Calculated properties

Q: What does r2SCAN+rVV10 give for monoclinic Sn2GeAs4 in C2/m, monoclinic (treated as non-magnetic)?
A: The calculated direct gap E_g^dir is 0.47 eV.

Task: estimate the r2SCAN+U result for tetragonal CaZn3Fe8O16 in I-42d, tetragonal.
Answer: K_0 176 GPa